Computed values

| Compound | Symmetry | Case | Method | Remark | Result |
|---|---|---|---|---|---|
| (101) surface of α-cristobalite SiO2 with a single-silanol density of 4.9 nm⁻² | - | surface O atom (bonded to H and Si, and to Al of the adsorbate; level with the adsorbate-free surface's top heavy atom) beside the adsorbed product of the step O-AlCl2* + H2O → O-AlCl(OH)* + HCl (earlier: AlCl3 monomer binds at O-H and loses Cl as HCl), coverage = 0.61/nm2 | r²SCAN+rVV10 | the product may have lower forms | d(O–H) 0.97 Å; d(O–Si) 1.70 Å; O–Al bond length to the adsorbate 1.92 Å |
| an extra Cu atom in amorphous CaMgSi2O6 | - | charge 0, mean over cells' lowest sites | DFT-r2SCAN | not checked against measurements; a learned potential made the glass | E_sol vs. bulk Cu 2.88 eV; solution energy referenced to the isolated Cu atom -1.02 eV |
| reaction SiF* → F* + Si* on Ni/Si-terminated NiSi(010) (axes b < a < c) | - | - | harmonic transition-state theory on RPBE//rev-vdW-DF2 | - | log10(k_1/s⁻¹), forward step, T = 200 °C 2.7; log10(k_1/s⁻¹), forward step, T = 300 °C 4.5; log10(k_1/s⁻¹), forward step, T = 400 °C 5.7; log₁₀(k_−1/s⁻¹), reverse step, per site with θ = 1 for each reacting adsorbate, T = 300 °C 5.5 |
| wurtzite GaN | P63mc, no. 186 | Rh substitutional on Ga, minimum-energy configuration at every charge state | DD-r²SCAN | not checked against measurements | charge-state +1 relaxation volume, Fermi level pinned to the valence band edge 3.2 Å^3; relaxation volume of the defect with charge +1, electron chemical potential at the CBM 9.3 Å^3; gradient of formation energy against tensile biaxial strain, (001) plane, charge +1, p-type limit (E_F at VBM) -143 meV/%; minimum ∂E_form/∂ε over orientations, uniaxial tension along [100] with lateral relaxation, charge state +1, Fermi level at E_v -93 meV/%; strain coefficient of the formation energy (tension positive) for uniaxial loading along [100] with free lateral relaxation, most positive over orientations, charge +1, Fermi level at E_V -26 meV/% |
| the gas-phase reaction ZnMe → Zn + Me | - | - | CCSD(T)//PBE0-D3(BJ) | - | BDE at 298 K 68.2 kJ/mol |
| amorphous In-Ga-Zn oxide (In:Ga:Zn = 5:1:6) | - | O atom (of those within 4 Å) whose 1s level changes most at an O vacancy (charge +2) | HSE06 ΔSCF on r²SCAN geometries | not checked against measurements; a learned potential made the glass; without the cell's charged background, about 0.2 eV higher per unit of positive charge; some sites aren't minima in HSE06; some sites include a lasting rearrangement of the glass | mean O 1s binding energy of 16 sites minus that of all O atoms in the defect-free film 0.29 eV; O 1s BE shift vs. the defect-free film's O mean (lowest of 16 sites) -0.91 eV; highest O 1s core-level shift among 16 sites, relative to the mean O 1s binding energy of the defect-free film 1.37 eV |
| amorphous InGaZnO_x (In/Ga/Zn molar ratio 2/2/1) | - | O atom (bonded to 3 Ga at 1.88 to 1.98 Å), defect-free quenched configuration #2 | HSE06 on r²SCAN geometries | such values missed their lab check; a learned potential made the glass | ¹⁷O NMR quadrupolar coupling parameter C_Q 4.86 MHz |
| an O vacancy in amorphous In-Ga-Zn oxide (In:Ga:Zn = 1:4:1) | - | mean over sites | HSE06 (relaxed in HSE06) | a learned potential made the glass; probably too shallow; leaves out levels buried in the valence band, so may be too shallow; some of its traps are shallow in r2SCAN, and may ionise in a larger cell | filled KS defect level referenced to the conduction-band minimum, charge 0 -2.01 eV |
| cubic BN | - | N vacancy defect, minimum-energy configuration at every charge state | DFT-HSE06 | not checked against measurements | charge-state -1 relaxation volume, Fermi level pinned to the valence band edge -1.1 Å^3; relaxation volume of the defect with charge -1, electron chemical potential at the CBM -1.6 Å^3; minimum dE_f/dε over defect orientations for biaxial tensile strain in the (001) plane, q = -1, E_F at the VBM -112 meV/%; maximum dE_f/dε over defect orientations for biaxial tensile strain in the (001) plane, q = -1, E_F at the VBM 357 meV/%; minimum ∂E_form/∂ε over orientations, uniaxial tension along [110] with lateral relaxation, charge state -1, Fermi level at E_v -57 meV/%; strain coefficient of the formation energy (tension positive) for uniaxial loading along [110] with free lateral relaxation, most positive over orientations, charge -1, Fermi level at E_V 180 meV/% |
| Si(001)-2×1 with H background coverage around the reaction site and one As surface atom at the nearest like site not bonded to that site | - | reaction SiH2Cl2(g) → SiH2Cl* + Cl* (dissociative adsorption) at the two atoms of one dimer (bare Si and bare Si), no H on As, 2.36 nm² surface cell | r²SCAN+rVV10 | - | TS distance between the two Si atoms that become bonded 2.99 Å; d(Cl–Si) at the TS (bond formed) 2.37 Å; R(Si-Cl) in the transition-state geometry, bond broken 2.18 Å; minimum possible magnitude of the imaginary frequency at the saddle point 60 1/cm |
| Nb | Im-3m, no. 229 | C interstitial migration, highest saddle point along the three-dimensional migration path, C with 4 Nb in its first coordination shell | DFT-r2SCAN | - | lower C vibrational frequency ħω normal to the jump path in a rigid host lattice 74 meV; vibrational quantum of C for the higher of two modes orthogonal to the reaction coordinate (rigid host) 74 meV |
| the reaction MoO(NH)(OH)Cl2* → MoO(NH)Cl2* + OH* on Mo/N-terminated β-Mo2N(001) | - | - | rev-vdW-DF2 | this method missed its lab check | transition-state energy relative to the adsorbed reactant 0.61 eV |
| β-Si3N4 | P63/m, no. 176 | Au substitutional on Si, charge 0, spin 1/2, about C1 symmetry, nucleus: Au with 4 N at 1.95 to 2.14 Å, part of the defect, 2.14 Å from the atom with the most spin | DFT-HSE06 | transition-metal guests' couplings missed their lab check; the ground state is unsure; the orbital term is left out, and may be large | ¹⁹⁷Au isotropic hyperfine coupling constant -124 MHz; b(¹⁹⁷Au) (A_∥ = A_iso + 2b) 17.9 MHz |
| gas-phase DI channel e⁻ + BHF → 2e⁻ + BH⁺ + F | - | - | r²SCAN-D4//ωB97X-D3(BJ) | not checked against measurements | thermochemical reaction threshold ΔE(0 K) 16.17 eV |
| substitutional Ge at the Si site 3.0 Å below the Co/Si-terminated CoSi(100) surface | - | - | BEEF-vdW on rescaled rev-vdW-DF2 geometries | the same calculation in rev-vdW-DF2 missed its lab check on pure metals | E_segr from a like site at 4.4 Å depth to this site (negative if exothermic) -0.02 eV |
| amorphous In-Ga-Zn oxide (In:Ga:Zn = 1:1:4) | - | In atom (bonded to 4 O; to 5 O without the defect; 1.60 Å from the defect) at an O vacancy (charge +2; the missing O was bonded to 1 In and 3 Zn; nearest metals In at 1.6 Å, Zn at 2.5 Å, Zn at 2.5 Å, Zn at 2.7 Å and Ga at 3.0 Å) | DFT-r2SCAN | not checked against measurements; a learned potential made the glass; without the cell's charged background, about 0.2 eV higher per unit of positive charge; with the core hole its sign may differ | initial-state ΔBE(In 1s) vs. the In mean in the defect-free film 0.46 eV; In 1s BE shift (initial state only, same atom, defective minus pristine) 0.39 eV |
| polar orthorhombic (Pca21) Hf0.5Zr0.5O2 with Gd on 6.25% of the cation sites and compensating vacancies on 1.56% of the O sites | - | (001) epitaxial film, +2% biaxial strain, alloy modeled by one Hf15Zr15Gd2O63 SQS | DFT-r2SCAN | not checked against measurements | ⟨ε^S⟩, static relative permittivity 26.6; ε_⊥ (static, normal to the film plane, fixed strain) 28.2; ε_∞ (mean) 4.79; ε_aa(0) at fixed strain, a being the long axis 21.6; ε_b at fixed strain (static) 30.0; static dielectric constant along the polar c axis at fixed strain 28.2 |
| c-Si | - | Ni at an interstitial site, charge state q = 0 | r²SCAN + T-matrix | not checked against measurements; rough, as an atom is too loosely held to be harmonic | ν_res for phonon scattering 1.6 THz |
| the gas-phase dissociative ionization e⁻ + MoO(NH2)2 → Mo(NH2)2 + O⁺ + 2 e⁻ | - | - | B2GP-PLYP-D3(BJ)//ωB97X-D3(BJ) | not checked against measurements; a ground state's spin is unsure | thermochemical reaction threshold ΔE(0 K) 20.46 eV |
| clean amorphous InGaZnO4 | - | surface O atom (bonded to Ga and In, and to In of the adsorbate; 0.8 Å below the adsorbate-free surface's top heavy atom) beside reacted (3-dimethylaminopropyl)dimethylindium (split into C6H15InN (on O) and CH3 (on In)), coverage = 0.86/nm2 | r²SCAN+rVV10 | one small patch, and a learned potential made the glass; other products may be lower | d(O–Ga) 1.80 Å; d(O–In) 2.16 Å; O–In bond length to the adsorbate 2.15 Å |
| O diffusion along the coincidence interface of Rh(111) with two sheets of graphene | - | coincidence lattice of 13:16 surface meshes, azimuthal rotation 13.9°, graphene strained by -1.6% and -1.6% | r²SCAN+rVV10 | the same calculation in r2SCAN missed its lab check; an idealized interface | segregation energy from the energetically most favorable site in bulk rhodium (negative if exothermic) -3.02 eV |
| LuPt2Si2 | I4/mmm, no. 139 | - | TASK | not checked against measurements; the lattice has imaginary phonons at 295 K in one or more functionals | (ρ₀λ)_a, constant mean free path 12.7 ×10⁻¹⁶ Ω m²; (ρ₀λ)_c, constant mean free path 9.18 ×10⁻¹⁶ Ω m²; product of bulk resistivity and electron mean free path, averaged over current directions, with constant mean free path 11.3 ×10⁻¹⁶ Ω m² |
| gas-phase reaction Al(CH3CH(CH3)O)(CH3)2 + SiH(NH2)3 → AlH(CH3)2 + Si(NH2)3(OCH(CH3)2) | - | second reactant: a molecular model of a hydride on nitride; surface modeled: silicon nitride | ωB97X-D3(BJ) | - | entropy of activation at 298 K and 1 bar (singlet pathway, from separated reactants) -225.0 J/(mol K); ΔZPVE from the separated reactants to the singlet TS 8.0 kJ/mol |
| gas-phase dissociative electron attachment e⁻ + SiMe(OSiH3) → SiMe + SiH3O⁻ | - | - | PBE0-D3(BJ)//ωB97X-D3(BJ) | not checked against measurements | thermochemical reaction threshold ΔE(0 K) 2.11 eV |